When AgCs2SbCl6 double perovskite (Fm-3m) is calculated with HSE06+D3, the theoretical least direct gap is 3.26 eV, the density is 3.94 g/cm³ and the energy above competing phases is -3 meV/atom. When SnAlLiF6 (R3m) is calculated with HSE06, the theoretical least direct gap is 5.94 eV.